Computed values

* α-cristobalite SiO2(101) with 4.9 single silanols per nm², band of the C-C stretch of CH bonded to two C and Hf (the higher in wavenumber of 2 such; 4 modes per cell) at the reacting site after the step O-H* + HfCp2Me2 → O-Hf(C5H5)2Me* + CH4, 1.6 nm² cell: rev-vdW-DF2 (remark: the product may have lower forms) mean length of the bonds involved in the stretch 1.420 Å